{"formula": "dinickel silicide", "sg": "Pnma", "case": "Hf in solid solution, chemical potentials bounded by the elemental phases or spontaneous vacancy formation, competing compounds not considered", "xc": "RPBE on r²SCAN geometries", "remark": "the same calculation in r2SCAN missed its lab check", "Q (V_Ni mechanism, equilibrium, Ni-rich, from the most stable site) [eV]": 3.83, "equilibrium activation energy for diffusion by the Ni vacancy mechanism, relative to its most stable site (Si-rich limit) [eV]": 1.75}
{"formula": "nickel monoaluminide", "sg": "Pm-3m", "case": "La in solid solution, chemical potentials bounded by the elemental phases or spontaneous vacancy formation, competing compounds not considered", "xc": "r2SCAN", "remark": "this method missed its lab check; may not be converged with the cell's size; this route is in doubt", "Q (V_Ni mechanism, equilibrium, Ni-rich, from the most stable site) [eV]": 5.89, "equilibrium activation energy for diffusion by the Ni vacancy mechanism, relative to its most stable site (Al-rich limit) [eV]": 2.72}
{"formula": "trinickel silicide", "sg": "Pm-3m", "case": "Na in solid solution, chemical potentials bounded by the elemental phases or spontaneous vacancy formation, competing compounds not considered", "xc": "PBEsol on r²SCAN geometries", "remark": "the same calculation in r2SCAN missed its lab check; this route is in doubt", "Q (V_Ni mechanism, equilibrium, Ni-rich, from the most stable site) [eV]": 3.39, "equilibrium activation energy for diffusion by the Ni vacancy mechanism, relative to its most stable site (Si-rich limit) [eV]": 1.82}